crystal  symmetry  method  density of states within about 0.4 eV of the Fermi level [states/eV per atom]
In3SbS2  Fmmm  AM05  0.318